First-principles data

| formula | symmetry | case | theory | remark | result |
|---|---|---|---|---|---|
| AlNi3 | Pm-3m | nitrogen interstitial, in equilibrium with NH3 and H2 at 1 bar each, compound phases excluded | r2SCAN+rVV10 on rescaled r2SCAN geometries | not checked against measurements; run without spin, though r2SCAN would give the crystal moments; beyond the dilute limit, so only a formal value | log10 of the solubility in N atoms per host atom (400 °C) -1.8; log10 of the solubility in N atoms per host atom (800 °C) -0.8 |
| Mo2C | Pbcn | nitrogen interstitial, N_C plus the kicked-out C atom, p_NH3 = p_H2 = 1 bar, competing compounds not considered | PBEsol on rescaled r2SCAN geometries | not checked against measurements; the lowest interstitial has a host atom off its site, which may take a high barrier to reach; in the undisturbed crystal it would dissolve less, bind to vacancies more strongly and perhaps move faster | log10 of the solubility in N atoms per host atom (100 °C) -15.7; log10 of the solubility in N atoms per host atom (400 °C) -8.2; log10 of the solubility in N atoms per host atom (800 °C) -4.5 |